DFT results

Calculations on an O atom (bonded to 1 In, 2 Ga and 1 Zn; 2.63 Å from the defect) at interstitial H (charge -1; as a hydroxyl; nearest metals Ga at 2.4 Å, Ga at 2.4 Å, In at 2.6 Å, In at 2.7 Å and In at 2.9 Å) in InGaZnO4 (amorphous, quench rate = 3 K/ps) with HSE06 on r2SCAN geometries (remark: such values missed their lab check; a learned potential made the glass; metals trap two of the electrons, and in HSE06 such forms are almost never as stable as charge +1) yield a ¹⁷O quadrupole coupling C_Q (eQV_zz/h) of -1.21 MHz.
With r2SCAN ΔSCF on r2SCAN+rVV10 geometries, we obtain for a Si atom (in ClH2Si; bonded to 2 H and Cl, and to O of the surface) of the adsorbed product of the step O-H* + SiH2Cl2 → O-SiH2Cl* + HCl on hydroxylated wz-ZnO(0001) (5.6 μ-OH nm⁻²) (adsorbed at a surface density of 0.92 × 10¹⁴ per cm²) (remark: not checked against measurements; the slab has an unscreened polarization field; the product may have lower forms) a Si 2p3/2 XPS chemical shift vs. Si bonded to 2 H and 2 Cl in SiH2Cl2 vapor of -3.42 eV, an initial-state contribution to the Si 2p3/2 core-level shift relative to Si bonded to 2 H and 2 Cl in gas-phase SiH2Cl2 of -2.16 eV and a final-state contribution to the Si 2p3/2 core-level shift relative to Si bonded to 2 H and 2 Cl in gas-phase SiH2Cl2 of -1.26 eV.